Computed values

## (101) surface of α-cristobalite SiO₂ with a single-silanol density of 4.9 nm⁻², surface O atom (bonded to Si, and to Mg of the adsorbate; 0.3 Å below the adsorbate-free surface's top heavy atom) beside the adsorbed product of the step Mg-O-H* + Hf(NMe2)4 → Mg-O-Hf(NMe2)3* + HNMe2 (earlier: MgCp2 binds at O-H and loses Cp as CpH, then H2O replaces the grafted group's Cp with OH, releasing CpH), adsorbed at an areal density of 0.61/nm²
r²SCAN+rVV10 results
remark: the product may have lower forms
bond length O-Si: 1.57 Å
bond length O-Mg (to the adsorbate): 1.85 Å